We ran r2SCAN on a Ga atom (bonded to 4 O; 2.88 Å from the defect) at an O vacancy (charge +2; the missing O was bonded to 2 Ga; nearest metals Ga at 2.7 Å, Ga at 2.7 Å, Ga at 2.9 Å, Ga at 2.9 Å and Ga at 3.4 Å) in indium gallium oxide (amorphous, 1 In per 5 Ga) (remark: such values missed their lab check; a learned potential made the glass; includes a lasting rearrangement of the glass) and found that its quadrupole coupling C_Q of ⁷¹Ga is -24.0 MHz and its field-gradient asymmetry η is 0.54.